First-principles data

formula; case; theory; remark; +1/0 ionization level above the VBM of bixbyite In2O3 [eV]
Fe on In's site near the interface of amorphous Al2O3 on bixbyite In2O3(001); 3.7 Å into the bixbyite In2O3 from interface 1; r2SCAN meta-GGA; "one site in one model; the same calculation in HSE06 missed its lab check"; 0.48